First-principles data

DD-r2SCAN predicts that Ag_Ga in gallium phosphide (total magnetic moment 3 μB for q = +1 and 2 μB for q = 0) (remark: the spin is unsure) has a mass-weighted displacement ΔQ between the charge states (+1/0) of 1.89 amu^½ Å and a largest displacement of an atom between the charge states (+1/0) of 0.07 Å.